Simulation summary

[LAK] ordered Hf0.5Zr0.5Zn2 (F-43m), V_Zr^{0} defect, 24-atom simulation cell: electronic DOS in a window of about ±0.4 eV centered on the Fermi energy = 0.698 states/eV per atom
[HSE06] tantalum niobium tungsten phosphide TaNb2WP4 (Pmm2), V_Nb^{0} defect (site 1 of 2), 32-atom simulation cell (remark: doubtful: the average over energy may be far from the value at the Fermi level itself, and can even change the other way): electronic DOS in a window of about ±0.4 eV centered on the Fermi energy = 0.254 states/eV per atom